First-principles data

GGA-PBE run on Ga2ScAlP4 in I2_12_12_1, No. 24 (remark: doubtful: it includes the strain energy of another functional's geometry) finished: ΔE_mix vs. P-4m2 GaAlP2 and P-4m2 GaScP2 = 25.79 meV/atom